Calculated properties

When KTiO2F [Cmcm] is calculated with r2SCAN+rVV10, the net moment is 0.00 μB/atom.

When Tb4O3Cl6 [P-31m] is calculated with r2SCAN+rVV10 (remark: 4f moments left out), the net moment is 0.00 μB/atom.